First-principles data

Crystal  Symmetry  Case  expt.  Theory  Result
FeSn2  I4/mcm  -2.4% biaxial strain in the (001) plane  unstrained FeSn2 (tetragonal, I4/mcm): ordered moment = 1.6 μB (for Fe, neutron diffraction)  DFT (PBEsol)  mean density of states in a window of roughly ±0.2 eV centred on E_F 0.564 states/eV per atom; spin polarization around the Fermi energy -38.29 %; maximum local spin moment 1.446 μB; MAE per atom (> 0 for easy axis) -0.237 meV atom⁻¹; uniaxial magnetocrystalline anisotropy constant K_u (positive for easy axis) -2.174 MJ/m³; orbital moment of the most magnetic element 0.036 μB
tetragonal MgPt4PdSb  P4/mmm  (001)-plane biaxial strain: -1.5%  -  r2SCAN meta-GGA  mean density of states in a window of roughly ±0.2 eV centred on E_F 0.335 states/eV per atom; energy difference ΔE with respect to the unstrained lattice 5.414 meV atom⁻¹; mean biaxial stress (tension positive) -3.494 GPa
orthorhombic Sr2LiAuIn4  Amm2  -  -  DFT (PBEsol)  mean density of states in a window of roughly ±0.2 eV centred on E_F 0.436 states/eV per atom
Au2PdIn  I4/mmm  -  -  r2SCAN meta-GGA  mean density of states in a window of roughly ±0.2 eV centred on E_F 0.339 states/eV per atom; average electron speed at the Fermi level 10.87 10⁵ m/s
rhombohedral CoCu6  R-3m  -  -  DFT-LDA  mean density of states in a window of roughly ±0.2 eV centred on E_F 0.527 states/eV per atom; spin polarization around the Fermi energy -35.07 %; maximum local spin moment 1.415 μB
monoclinic Al4NSb3  Cm  -  -  DFT (PBEsol)  mean density of states in a window of roughly ±0.2 eV centred on E_F 0.148 states/eV per atom
rutile TaO2  -  under uniaxial strain of +2.25% in the [100] direction, other dimensions fixed  -  DFT (PBEsol)  mean density of states in a window of roughly ±0.2 eV centred on E_F 0.398 states/eV per atom; energy difference ΔE with respect to the unstrained lattice 6.422 meV atom⁻¹; longitudinal stress in uniaxial tension (+) or compression (−) 8.085 GPa
cubic TaZn7  Fm-3m  -  -  DFT-LDA  mean density of states in a window of roughly ±0.2 eV centred on E_F 0.275 states/eV per atom
orthorhombic Ru3Al2Si  Cmmm  biaxially strained by +4.5% in the (100) plane, cell otherwise fixed  -  optB86b-vdW  mean density of states in a window of roughly ±0.2 eV centred on E_F 0.654 states/eV per atom
trigonal Hf2NbS3Te3  P3m1  biaxially strained by -3% in the (0001) plane, cell otherwise fixed  -  r2SCAN+D3(BJ)  mean density of states in a window of roughly ±0.2 eV centred on E_F 0.469 states/eV per atom; mean biaxial stress (tension positive) -4.258 GPa
bcc Fe  -  uniaxially strained by -0.8% along [111]  unstrained Fe (bcc, Im-3m): ordered moment = 2.2 μB (for Fe, 0 K, neutron diffraction)  WC  mean density of states in a window of roughly ±0.2 eV centred on E_F 0.944 states/eV per atom; average electron speed at the Fermi level 4.278 10⁵ m/s; spin polarization around the Fermi energy 41.95 %; maximum local spin moment 2.094 μB
rhombohedral AgInBi  R3m  using the AgInSb cell parameters  -  r2SCAN meta-GGA  mean density of states in a window of roughly ±0.2 eV centred on E_F 0.348 states/eV per atom; average electron speed at the Fermi level 11.12 10⁵ m/s